Calculated properties

With r2SCAN+rVV10, we obtain for the reaction Hf(NMe2)4 → Hf(NMe2)3* + NMe2* (dissociative adsorption) on Ru(0001) clean surface (surface cell area 1.01 nm²) (remark: crowded by its periodic images) a net Bader charge of the reacting Ru atom at the saddle point of -0.05 e, a net Bader charge of the reacting Hf atom at the saddle point of 2.21 e and a net Bader charge of the reacting N atom at the saddle point of -1.14 e.